Calculated properties

compound & symmetry & case & functional & average outward displacement of the defect's nearest neighbors [Å] & largest atomic shift in the host crystal [Å] \\
\hline
SnI$_2$O$_6$F$_2$ & #4 & neutral $\mathrm{V_{F}}$ (site 2 of 2), 44 atoms/cell & r²SCAN+D3(BJ) & -0.100 & 0.164 \\
ordered Sn$_{0.0625}$Si$_{0.4375}$Ge$_{0.5}$ & #156 & neutral $\mathrm{Sn_{Si}}$ (site 1 of 3), 32 atoms/cell & r2SCAN & 0.142 & 0.180 \\
Sn2Pt2S5Se3 & P3m1 & neutral S-on-Pt antisite (next to 6 S), 36-atom cell & HSE06+D3 & 0.061 & 0.086 \\
ordered Sb$_{2}$S$_{0.5}$Se$_{0.5}$Te$_{2}$ & R3m, rhombohedral & S$_{\mathrm{Se}}^{0}$ defect, 40-atom host supercell & r²SCAN+D3(BJ) & -0.071 & 0.165 \\
Pb$_3$CdSn$_2$Te$_6$ & #6 & neutral $\mathrm{V_{Te}}$ (next to 3 Pb and 3 Sn), 24 atoms/cell & PBEsol & -0.135 & 0.575 \\
W$_2$RhAl$_5$ & #123 & neutral $\mathrm{V_{Al}}$ (next to 6 Al, 2 Rh and 4 W), 32 atoms/cell & r2SCAN & -0.053 & 0.119 \\
In3GaAl2P6 & Cm & neutral P vacancy (site 6 of 6), 36-atom cell & r2SCAN & -0.243 & 0.417 \\
Y$_6$Ge$_2$Se$_3$S & #2 & neutral $\mathrm{V_{Y}}$ (next to 1 Ge, 2 S and 3 Se), 36 atoms/cell & r2SCAN & 0.060 & 0.136 \\
MnRuIrGa & #160 & neutral $\mathrm{V_{Mn}}$, 32 atoms/cell & PBEsol & 0.031 & 0.058 \\
BaYCu$_2$Ge$_2$ & #164 & neutral $\mathrm{V_{Ge}}$, 24 atoms/cell & r2SCAN & 0.174 & 0.193 \\
VAu$_6$Cu & #47 & neutral $\mathrm{Vac_{Au}}$ (site 2 of 4), 32 atoms/cell & r2SCAN & -0.062 & 0.119 \\
Ir$_5$In$_2$Sn$_5$ & #107 & neutral $\mathrm{In_{Ir}}$ (9-fold site), 36 atoms/cell & r2SCAN & 0.115 & 0.317 \\